Calculated properties

Within r2SCAN+rVV10, HBr-treated amorphous InGaZnO4 (bare before treatment, 12.0 HBr/nm² adsorbed) (1.16 nm² cell) (remark: a rebuilt layer, which a real surface needn't reach; from a provisional projection; one patch of a glass that a learned potential made) is found to have a mean Br-Zn ICOHP (added Br bonded to 1 Zn) of -2.14 eV and a mean Br-Zn bond order ICOBI (added Br bonded to 1 Zn) of 0.36.